Computed values

formula	symmetry	system	functional	remark	result
zirconium oxide	P4_2/nmc, #137	cleavage fracture on (001) planes, tetragonal polymorph, symmetric O termination, cut between layers 0.56 Å apart	r2SCAN	on a k-mesh that may miss the band edges	calculated energy gap Eg with the separation across the cleavage plane rigidly increased by 0.15 Å 4.34 eV; calculated energy gap Eg with the separation across the cleavage plane rigidly increased by 0.3 Å 4.09 eV; calculated energy gap Eg with the separation across the cleavage plane rigidly increased by 0.45 Å 3.94 eV; calculated energy gap Eg with the separation across the cleavage plane rigidly increased by 0.6 Å 3.87 eV; calculated energy gap Eg with the separation across the cleavage plane rigidly increased by 0.8 Å 3.86 eV; calculated energy gap Eg with the separation across the cleavage plane rigidly increased by 1.05 Å 3.90 eV
barium difluoride	Fm-3m, #225	cleavage fracture on (100) planes, fluorite type, cut sharing a single atomic layer between the two halves, F termination top and bottom	r2SCAN	this cut was chosen for its relaxed work, and a flat one may break fewer bonds; on a k-mesh that may miss the band edges	calculated energy gap Eg with the separation across the cleavage plane rigidly increased by 0.15 Å 7.17 eV; calculated energy gap Eg with the separation across the cleavage plane rigidly increased by 0.3 Å 6.86 eV; calculated energy gap Eg with the separation across the cleavage plane rigidly increased by 0.45 Å 6.55 eV; calculated energy gap Eg with the separation across the cleavage plane rigidly increased by 0.6 Å 6.24 eV; calculated energy gap Eg with the separation across the cleavage plane rigidly increased by 0.71 Å 6.04 eV; calculated energy gap Eg with the separation across the cleavage plane rigidly increased by 0.8 Å 5.89 eV
boron monoarsenide	F-43m, #216	constant hydrostatic P = 4 GPa, tension ∥ [111], other σij relaxed, σ and ε referenced to the state under P alone	r2SCAN	on a coarse k-mesh that may miss the band edges	Eg at the highest stress reached with r2SCAN 0.39 eV
aluminium arsenide	F-43m, #216	biaxial tension, εxx = εyy, σzz = 0, z ⊥ (100)	r2SCAN	on a coarse k-mesh that may miss the band edges	Eg at the highest stress reached with r2SCAN 0.00 eV
zinc monoxide	P6_3mc, #186	wurtzite, (0001)[1-100] shear under constant 2 GPa hydrostatic tension, other stress components relaxed, stress and strain relative to the hydrostatic state	r2SCAN	on a k-mesh that may miss the band edges	calculated Eg at 17.5% strain in shear 1.04 eV; calculated Eg at 21% strain in shear 1.02 eV; calculated Eg at 24.5% strain in shear 1.00 eV; calculated Eg at 28% strain in shear 1.00 eV; calculated Eg at 31.5% strain in shear 1.00 eV; calculated Eg at 33.3% strain in shear 1.00 eV
silicon(IV) oxide	P3_121, #152	cleavage fracture on (10-10) planes, low quartz, separated between planes spaced 0.61 Å, outermost atoms Si on one surface and O on the other	r2SCAN	on a k-mesh that may miss the band edges	calculated energy gap Eg with the separation across the cleavage plane rigidly increased by 0.15 Å 6.25 eV; calculated energy gap Eg with the separation across the cleavage plane rigidly increased by 0.3 Å 5.58 eV; calculated energy gap Eg with the separation across the cleavage plane rigidly increased by 0.45 Å 4.72 eV; calculated energy gap Eg with the separation across the cleavage plane rigidly increased by 0.6 Å 3.72 eV; calculated energy gap Eg with the separation across the cleavage plane rigidly increased by 0.72 Å 2.86 eV; calculated energy gap Eg with the separation across the cleavage plane rigidly increased by 0.8 Å 2.31 eV
magnesium aluminium oxide	Fd-3m, #227	cleavage fracture on (100) planes, spinel, cleaved between planes separated by 0.90 Å, O-terminated on one side and Mg-terminated on the other	r2SCAN	on a k-mesh that may miss the band edges	calculated energy gap Eg with the separation across the cleavage plane rigidly increased by 0.15 Å 6.07 eV; calculated energy gap Eg with the separation across the cleavage plane rigidly increased by 0.3 Å 5.78 eV; calculated energy gap Eg with the separation across the cleavage plane rigidly increased by 0.45 Å 5.40 eV; calculated energy gap Eg with the separation across the cleavage plane rigidly increased by 0.6 Å 4.96 eV; calculated energy gap Eg with the separation across the cleavage plane rigidly increased by 0.8 Å 4.32 eV; calculated energy gap Eg with the separation across the cleavage plane rigidly increased by 1.05 Å 3.51 eV
carborundum	F-43m, #216	constant hydrostatic P = 8 GPa, tension ∥ [100], other σij relaxed, σ and ε referenced to the state under P alone	r2SCAN	on a k-mesh that may miss the band edges	calculated bandgap under a tensile strain of 12.5% 0.92 eV; calculated bandgap under a tensile strain of 15% 0.77 eV; calculated bandgap under a tensile strain of 17.5% 0.62 eV; calculated bandgap under a tensile strain of 20% 0.48 eV; calculated bandgap under a tensile strain of 22.5% 0.34 eV; calculated bandgap under a tensile strain of 25% 0.21 eV